First-principles data

Calculations on polar Pca2₁ HfO2 containing Gd on 6.25% of cation sites together with compensating O-site vacancies on 1.56% of O sites ((111) film at +2% biaxial strain, one quasi-random Hf30Gd2O63 cell, single domain, axis 1 the long one and 3 along the polarization as counted from fluorite) with DFT (PBEsol) (remark: not checked against measurements) yield an effective thin-film piezoelectric coefficient d33,f (substrate-clamped, along the surface normal) of -0.05 pm/V.
With HSE06 (relaxed in HSE06), we obtain for interstitial oxygen in amorphous indium gallium zinc oxide (In:Ga:Zn = 2:3:1) (at a site where it rests at charge 0 as a peroxide ion, with O bonded to Ga at 1.93 Å, In at 2.18 Å, In at 2.41 Å, and O bonded to Ga at 2.04 Å, Ga at 2.25 Å, Fermi level at the conduction band minimum, against ½O2) (remark: a learned potential made the glass; not checked against measurements, and a related check on crystals missed; one site in one model) an E_form, charge state 0 of 1.06 eV, an E_form, charge state -1 of 0.09 eV and an E_form, charge state -2 of -1.42 eV.
Calculations on vacant O site near the boundary between non-crystalline HfO2 and non-crystalline InGa3Zn2O8 (1.4 Å into the amorphous InGa3Zn2O8 from interface 1) with TASK (remark: one site in one model; one charge is only metastable; includes a wider rearrangement of the stack; a lower structure may be missing; the same calculation in HSE06 missed its lab check) yield a defect level (+2/+1) above EV of a-InGa3Zn2O8 of 3.71 eV.
Calculations on V_O in amorphous In-Ga-Zn-O (In:Ga:Zn = 4:1:1 at. ratio) (174-atom sample no. 4) with HSE06 (relaxed in HSE06) (remark: a learned potential made the glass; not checked against measurements; corrected for the glass's own relaxation) yield a minimax barrier for long-range diffusion starting at the lowest-energy site, charge state +2 of 1.60 eV.
With DD-r²SCAN, we obtain for C on N's site next to a vacancy of N in BN (F-43m) (in its lowest form at each charge) (remark: not checked against measurements) a lowest principal value of the force dipole tensor at defect charge q = 0 (positive when it dilates the crystal) of 0.3 eV, a middle principal value of the elastic dipole tensor Pij at q = 0 (positive = expands the crystal) of 1.5 eV and a highest principal component of the elastic dipole tensor, P_max (charge state 0, positive for expansion of the host) of 4.9 eV.
With r²SCAN+rVV10, we obtain for the etch step (*Ge)SiCl3 → *GeCl + SiCl2(g) (SiCl2 leaving; once the site has reacted with 2 Cl2) on Cl-terminated Si0.5Ge0.5(100)-(2×1) with one Cl per dimer atom (at the Si that starts bonded to Cl at 2.07, Cl at 2.07, Cl at 2.08, Cl at 2.69 and Ge at 2.55 Å, whose 2.07 Å bond breaks, whose 2.55 Å bond breaks, 1.22 nm² cell) (remark: not checked against measurements; includes the strain of a crowded layer; one random arrangement of the alloy; other bonds change too) a reaction energy (to the separated products, at the best site found) of 1.16 eV.
Calculations on a gain peak (mostly the O-C stretch of CH3 bonded to O; the higher in wavenumber of 2 such) in the infrared difference spectrum (after less before, reacting groups only, field normal to the surface, 20 cm-1 line width) of the step O-H* + Hf(OMe)4 → O-Hf(OMe)3* + MeOH on hydroxyl-covered (0001) face of alpha-Al2O3 with 15.3 bridged OH groups/nm² (1.4 nm² cell) with r²SCAN+rVV10 (remark: not checked against measurements; the product may have lower forms) yield an IR band strength gained per cell, quoted for a single line with the same peak height of 60 km/mol.
Calculations on the reaction Ga(CH3)3(g) → Ga(CH3)2* + CH3* (dissociative adsorption) at two neighbouring top atoms (bare Si and bare Si) on otherwise H-covered Si(111) (1.15 nm² cell) with r²SCAN+rVV10 (remark: not checked against measurements) yield an adsorption energy before reaction, E(adsorbed) − E(separated) of -0.48 eV and a reaction energy from separated reactants to product of -3.03 eV.
Calculations on the reaction [C5H14NSi]* + Ru(EtCp)2 → EtCp* + [C5H14NSi]Ru(EtCp)* (Ru(EtCp)2 = bis(ethylcyclopentadienyl)ruthenium) at a full inhibitor layer of (dimethylamino)trimethylsilane (bound by SiMe3(NMe2) → SiC5H14N* + ½ H2; 2.0 per nm²) on clean W(110) (1.48 nm² cell, gas at 10 Pa) with transition-state theory on r²SCAN+rVV10 (remark: not checked against measurements; from a constrained structure, not a true saddle; the final products' energy is unknown; with estimated vibrations) yield a log10 of the net turnover frequency in s⁻¹ at 150 °C, neglecting competing reactions of -55.7, a log10 of the net turnover frequency in s⁻¹ at 250 °C, neglecting competing reactions of -45.4 and a log10 of the net turnover frequency in s⁻¹ at 350 °C, neglecting competing reactions of -38.4.
Calculations on a free-standing (100) slab of antipolar orthorhombic (Pbca) Hf0.5Zr0.5O2 with 8 cation layers (indexed on a 10.0 × 5.2 × 5.1 Å cell, Hf and Zr in alternate planes, bare) with one-shot HSE06 on r²SCAN+rVV10 orbitals and geometries (remark: this method missed its lab check; the k-mesh can miss a band edge) yield an ionization energy from the bulk VBM averaged over both surfaces of 8.58 eV.
Calculations on the reactant complex (RC) of the oxidative addition Co(CO)3(g) + N2H4(g) → Co(NH2)2(CO)3(g) (doublet) with PBE0-D3(BJ)//ωB97X-D3(BJ) (remark: not checked against measurements) yield an enthalpy minus the summed enthalpies of the isolated reactants, all at 298 K of -74.0 kJ/mol.
With HSE06 on r²SCAN geometries, we obtain for an O atom (bonded to 3 Ga; 3.65 Å from the defect) at interstitial H (charge +1; as a hydroxyl; nearest metals Ga at 2.4 Å, Ga at 2.6 Å, In at 2.7 Å, In at 2.8 Å and In at 2.8 Å) in a-InGaZnO4 (remark: such values missed their lab check; a learned potential made the glass) a ¹⁷O quadrupole coupling constant (C_Q) of 4.86 MHz.
Calculations on H2 adsorbed on Cu2O(100) with 5.6 bridging OH per nm² (a model of copper's native oxide), carrying the product of O-H* + RuO4 → O-RuO3(OH)* (1.43 nm² cell) with r²SCAN+rVV10 (remark: the precursor's own reaction is doubtful) yield a difference in cell dipole moment, after minus before adsorption (positive if its positive end points outward) of 0.00 e Å, a zero-point energy (ZPE) contribution to the adsorption energy of 0.06 eV and a harmonic adsorption entropy at 250 °C and 1 bar of -77 J/(mol K).
With PBE0-D3(BJ)//ωB97X-D3(BJ), we obtain for the gas-phase ion-pair formation e⁻ + SeO2(OH) → SeO(OH)⁺ + O⁻ + e⁻ (remark: not checked against measurements) a thermochemical reaction threshold ΔE(0 K) of 10.29 eV.
Calculations on the chlorine-on-oxygen substitutional defect in amorphous indium-gallium-zinc oxide (In:Ga:Zn molar ratio of 1:3:2) (charge +1, as a chloride ion, with Cl bonded to Ga at 2.27 Å, In at 2.55 Å, In at 2.67 Å) with r2SCAN meta-GGA (remark: a learned potential made the glass) yield a highest harmonic wavenumber of the defect with the host atoms frozen of 305 cm-1 and a net atomic charge of that Cl from Bader analysis of -0.62 e.
With ωB97M(2)//PBE0-D3(BJ), we obtain for the gas-phase reaction V(nPr)Cl3 → VCl3 + nPr a bond dissociation enthalpy (BDE) at 298 K of 191.8 kJ/mol.
Calculations on cyclic C(CH2CH3)CH2CH2CH2CH adsorbed on the Ru(10-15) surface with RPBE//rev-vdW-DF2 (remark: the same calculation in rev-vdW-DF2 missed its lab check) yield an energy of adsorption (negative = exothermic) of -0.51 eV and a ΔE_form (ref. CH4(g) and H2(g)) of 6.29 eV.
With r²SCAN on r²SCAN+rVV10 geometries, we obtain for a C atom (bonded to O and Co; one of 2 alike) of intact adsorbed Co(CO)3(NO) on bare (010) surface of NiSi (space group Pnma, b < a and b < c) (coverage 0.89 per nm²) (remark: the thin slab distorts; the surface is metastable, as it has a lower form; partly dissociated, with a bond stretched by over 18%; a bond of the surface opens) an initial-state Bader charge of C (no core hole) of 0.97 e, a Bader charge on core-ionised C, counting the hole's positive charge of 0.35 e, an increase in the adsorbate's Bader electron population with the core hole (an overestimate of the charge transfer) of 0.89 and a difference between the highest and lowest initial-state C 1s shifts of like atoms of 0.07 eV.
With r2SCAN meta-GGA, we obtain for the fcc Ir(111)/rocksalt TiN(001)/fcc Ir(111) heterostructure with a TiN thickness of 6 atomic planes (listed from the bottom up, matched at 16:11:16 surface cells, strained by up to 2.4%, each crystal's close-packed rows turned from the last one's by 4° then 4°, the two leads twinned) (remark: an idealized interface) an interlayer distance from the underlying Ir to the TiN of 2.42 Å, a minimum Ir–N separation across the lower Ir/TiN interface of 2.14 Å and a minimum Ir–Ti separation across the lower Ir/TiN interface of 2.51 Å.
Calculations on yttrium- and cerium-doped Pca2_1 Hf0.5Zr0.5O2 with the two dopants on 6.25% and 3.12% of the cation sites respectively and 1.56% of the O sites vacant for charge compensation (stress-free, one quasi-random Zr15Hf14Y2CeO63 cell) with HSE06 hybrid DFT (remark: not checked against measurements) yield a K_VRH of 207 GPa and a Hill shear modulus, GH of 101 GPa.
With r²SCAN+rVV10, we obtain for the reaction Zn(Me2amd)2* → Zn vacancy + Zn(Me2amd)2(g) (Me2amd = N,N'-dimethylacetamidinate) at a top Zn atom (originally bonded to 4 F and 1 O) on fluorinated ZnO(10-10) in the wurtzite structure, 11.9×10¹⁴ F/cm² (1.34 nm² cell) (remark: not checked against measurements; the surface is metastable, as it has a lower form) an energy required for desorption of the etch product of 3.72 eV.
With HSE06-D3(BJ) on r²SCAN+rVV10 geometries, we obtain for a parallel bilayer of InSe in AbbA AbbA stacking (at -1% biaxial strain, sites lettered from the bottom, anions in capitals) (remark: not checked against measurements; sensitive to the layer spacing, which this method didn't relax) a total energy relative to the AbbA BccB-stacked bilayer of 131.92 meV per unit cell.
Calculations on a Si vacancy in zircon-type hafnium(IV) silicate (charge +1, spin 3/2, about Cs symmetry, nucleus: O with 1 O at 1.31 Å and 2 Hf at 2.21 to 2.84 Å, 6.54 Å from the atom with the most spin) with PBEsol on HSE06 geometries (remark: this charge is never the stable one; a lower, rearranged state exists; the state is in doubt; the ground state is unsure) yield a ¹⁷O Fermi contact term of -5.87 MHz, an anisotropic ¹⁷O hyperfine coupling constant b (A∥ = a + 2b) of -27.9 MHz and a spin-up minus spin-down electron count in the atom's Voronoi cell of 0.500 electrons.
Calculations on BuOH adsorbed on diamond(100)-(2×1), with one H on each dimer atom (coverage 0.99 per nm², intact) with r²SCAN+rVV10 yield a sum of the net atomic Bader charges over the adsorbate of -0.01 e and a change in vacuum level on adsorption of -0.03 eV.
Calculations on Si2H6 adsorbed on Si-terminated C54-TiSi2(111) precovered with 3.7 N(CH3)2 per nm² (1.36 nm² cell) with rev-vdW-DF2 (remark: an adsorbed state may be short-lived; it may split as it lands) yield a Bader net charge Q_ads of -0.01 e, an adsorbate-induced work function change of 0.07 eV and a highest unscaled harmonic adsorbate frequency ω_max of 2159 cm-1.
With r²SCAN+rVV10, we obtain for RuO4 adsorbed on SiC (4H polytype, (0001) surface, one H bound to each top Si) (0.98 nm² cell) (remark: on the hexagonally stacked one of this polytype's two terraces) a minimum Ru(molecule)–H(surface) distance of 3.23 Å and a net molecular charge in the adsorbed state (Bader partitioning) of -0.05 e.
Calculations on YMgAl intermetallic (No. 189) (r2SCAN structure) with r²SCAN + spin-orbit coupling yield an average carrier speed at the Fermi level of 4.47 ×10⁵ m/s.
With rev-vdW-DF2, we obtain for the surface reaction MoBr2_ad → MoBr_ad + Br_ad on Si-terminated MoSi2(112) (tetragonal phase) in the presence of 12.1 coadsorbed O per nm² (1.24 nm² cell) (remark: this method missed its lab check on clean surfaces' barriers; the layer has a lower arrangement that the search missed; the saddle has no imaginary mode on a rigid slab; the surface itself rearranges; may include a further rebuilding of the surface) a transition-state energy relative to that on the clean surface, both referenced to the gas phase of 2.11 eV.
With rev-vdW-DF2, we obtain for the reaction cyclo[CH2CH2CH2CH2CH2]* → cyclo[CH2CH2CH2CH2CH]* + H* on Si-terminated ZrSi2(021) (axes c < a < b) (remark: this method missed its lab check; the barrier may be too low, as DFT didn't follow the whole path) an intrinsic activation energy of the surface step, from the adsorbed reactant of 1.16 eV and an energy of the activated complex relative to the reactant in the gas phase of 0.75 eV.
With r2SCAN meta-GGA, we obtain for Rh (elemental rhodium) (No. 225) (in tension along [110], other stresses relaxed) a lateral strain ε_lat normal to the plane containing the load axis and [001] at 11.2% longitudinal tensile strain of -1.1 % and a lateral strain ε_lat normal to the plane containing the load axis and [001] at 12.5% longitudinal tensile strain of -1.3 %.
Calculations on gas-phase C2HF fragmenting into C2F and atomic hydrogen (parent molecule: fluoroacetylene) with CCSD(T)//ωB97X-D3(BJ) (remark: not checked against measurements) yield a BDE at 0 K of 5.74 eV.
With harmonic transition-state theory on optB88-vdW//rev-vdW-DF2, we obtain for the reaction CH3OH* → CH2OH* + H* on Al/Co-terminated CoAl(110) (remark: the same calculation in rev-vdW-DF2 missed its lab check on barriers) a log10 of the forward rate constant in s⁻¹ at 200 °C of 5.1, a log10 of the forward rate constant in s⁻¹ at 300 °C of 6.3, a log10 of the forward rate constant in s⁻¹ at 400 °C of 7.1, a log10(k_rev/s⁻¹) at 300 °C, per site at unit coverages of 3.7 and a log10 of the reaction probability per incident gas molecule at 300 °C of -4.2.